Calculated properties

InGaZnO$_4$ in a low-density amorphous state at 5.24 g/cm³, O atom (bonded to 4 In; 3.46 Å from the defect) at an O vacancy (charge 0; the missing O was bonded to 1 In and 2 Zn; nearest metals In at 1.7 Å, Zn at 1.7 Å, Zn at 2.9 Å, Ga at 3.1 Å and Ga at 3.3 Å) | r2SCAN (remark: not checked against measurements; a learned potential made the glass; with the core hole its sign may differ) | initial-state O 1s core-level binding energy shift relative to the O average in the defect-free film: 0.03 eV | initial-state O 1s core-level shift (CLS) from the same atom's binding energy in the pristine structure: -0.29 eV
amorphous gallium-zinc oxide (1:1 Ga:Zn), O atom (bonded to 2 Ga and 2 Zn; 2.66 Å from the defect) at an O vacancy holding two H (charge +2; as one H on metal and a hydroxyl; the missing O was bonded to 2 Ga and 1 Zn; nearest metals Ga at 1.7 Å, Ga at 2.1 Å, Zn at 2.2 Å, Zn at 3.3 Å and Zn at 3.5 Å) | r2SCAN (remark: not checked against measurements; a learned potential made the glass; without the cell's charged background, about 0.2 eV higher per unit of positive charge; with the core hole its sign may differ) | initial-state O 1s core-level binding energy shift relative to the O average in the defect-free film: 0.70 eV | initial-state O 1s core-level shift (CLS) from the same atom's binding energy in the pristine structure: -0.12 eV
amorphous In-Ga-Zn oxide (In:Ga:Zn = 4:2:3), O atom (bonded to 2 In and 1 Ga; 2.76 Å from the defect) at an O vacancy holding one H (charge -1; as H on metal; the missing O was bonded to 2 In and 1 Ga; nearest metals In at 1.9 Å, In at 2.1 Å, Ga at 2.9 Å, In at 3.1 Å and Ga at 3.2 Å) | r2SCAN (remark: not checked against measurements; a learned potential made the glass; it may ionize in a larger cell; metals trap two of the electrons, and in HSE06 such forms are almost never as stable as charge +1; includes a lasting rearrangement of the glass; without the cell's charged background, about 0.2 eV higher per unit of positive charge; with the core hole its sign may differ) | initial-state O 1s core-level binding energy shift relative to the O average in the defect-free film: -0.32 eV | initial-state O 1s core-level shift (CLS) from the same atom's binding energy in the pristine structure: 0.19 eV
amorphous phase of In-Ga-Zn-O with 2:1:1 cation stoichiometry, O atom (bonded to 1 In and 2 Ga; 2.72 Å from the defect) at an O vacancy holding one H (charge -1; as H on metal; the missing O was bonded to 3 In and 1 Zn; nearest metals Ga at 1.6 Å, In at 1.7 Å, In at 2.4 Å, Zn at 3.0 Å and In at 3.6 Å) | r2SCAN (remark: not checked against measurements; a learned potential made the glass; metals trap two of the electrons, and in HSE06 such forms are almost never as stable as charge +1; without the cell's charged background, about 0.2 eV higher per unit of positive charge; with the core hole its sign may differ) | initial-state O 1s core-level binding energy shift relative to the O average in the defect-free film: -0.08 eV | initial-state O 1s core-level shift (CLS) from the same atom's binding energy in the pristine structure: 0.03 eV
amorphous phase of In-Ga-Zn-O with 3:1:2 cation stoichiometry, O atom (bonded to 2 In and 2 Zn; 3.98 Å from the defect) at an O vacancy holding one H (charge +1; as H on metal; the missing O was bonded to 3 In; nearest metals In at 2.0 Å, In at 2.3 Å, In at 2.5 Å, Zn at 3.6 Å and In at 3.7 Å) | r2SCAN (remark: not checked against measurements; a learned potential made the glass; without the cell's charged background, about 0.2 eV higher per unit of positive charge; with the core hole its sign may differ) | initial-state O 1s core-level binding energy shift relative to the O average in the defect-free film: 0.04 eV | initial-state O 1s core-level shift (CLS) from the same atom's binding energy in the pristine structure: -0.07 eV
amorphous phase of In-Ga-Zn-O with 3:1:1 cation stoichiometry, O atom (bonded to 3 In and 1 Zn; 2.54 Å from the defect) at an O vacancy holding two H (charge +2; as one H on metal and a hydroxyl; the missing O was bonded to 3 In; nearest metals In at 1.8 Å, In at 2.5 Å, In at 2.7 Å, Zn at 3.3 Å and In at 3.5 Å) | r2SCAN (remark: not checked against measurements; a learned potential made the glass; without the cell's charged background, about 0.2 eV higher per unit of positive charge; with the core hole its sign may differ) | initial-state O 1s core-level binding energy shift relative to the O average in the defect-free film: -0.17 eV | initial-state O 1s core-level shift (CLS) from the same atom's binding energy in the pristine structure: 0.24 eV
amorphous phase of In-Ga-Zn-O with 2:1:2 cation stoichiometry, O atom (bonded to 1 Ga and 2 Zn; 4.00 Å from the defect) at an O vacancy (charge +2; the missing O was bonded to 3 In; nearest metals In at 2.2 Å, In at 2.9 Å, In at 3.0 Å, Zn at 3.1 Å and Ga at 3.6 Å) | r2SCAN (remark: not checked against measurements; a learned potential made the glass; without the cell's charged background, about 0.2 eV higher per unit of positive charge; with the core hole its sign may differ) | initial-state O 1s core-level binding energy shift relative to the O average in the defect-free film: -0.02 eV | initial-state O 1s core-level shift (CLS) from the same atom's binding energy in the pristine structure: -0.03 eV
amorphous phase of In-Ga-Zn-O with 1:1:2 cation stoichiometry, O atom (bonded to 1 In, 1 Ga and 2 Zn; 3.15 Å from the defect) at interstitial H (charge -1; as H on metal; nearest metals Zn at 1.7 Å, Zn at 1.7 Å, Zn at 2.7 Å, In at 2.9 Å and Zn at 3.0 Å) | r2SCAN (remark: not checked against measurements; a learned potential made the glass; usually not the lowest form at this charge; without the cell's charged background, about 0.2 eV higher per unit of positive charge; with the core hole its sign may differ) | initial-state O 1s core-level binding energy shift relative to the O average in the defect-free film: -0.27 eV | initial-state O 1s core-level shift (CLS) from the same atom's binding energy in the pristine structure: 0.00 eV
amorphous In-Ga oxide (In:Ga = 1:1), O atom (bonded to 3 In; 3.30 Å from the defect) at interstitial H (charge -1; as H on metal; nearest metals In at 1.7 Å, In at 2.0 Å, Ga at 3.2 Å, Ga at 3.5 Å and In at 3.5 Å) | r2SCAN (remark: not checked against measurements; a learned potential made the glass; usually not the lowest form at this charge; includes a lasting rearrangement of the glass; without the cell's charged background, about 0.2 eV higher per unit of positive charge; with the core hole its sign may differ) | initial-state O 1s core-level binding energy shift relative to the O average in the defect-free film: -0.25 eV | initial-state O 1s core-level shift (CLS) from the same atom's binding energy in the pristine structure: 0.01 eV
amorphous In-Zn oxide (In:Zn = 1:1), O atom (bonded to 4 Zn; 3.24 Å from the defect) at interstitial H (charge +1; as a hydroxyl; nearest metals Zn at 2.3 Å, Zn at 2.5 Å, In at 2.6 Å, Zn at 2.9 Å and In at 2.9 Å) | r2SCAN (remark: not checked against measurements; a learned potential made the glass; without the cell's charged background, about 0.2 eV higher per unit of positive charge; with the core hole its sign may differ) | initial-state O 1s core-level binding energy shift relative to the O average in the defect-free film: -0.21 eV | initial-state O 1s core-level shift (CLS) from the same atom's binding energy in the pristine structure: 0.07 eV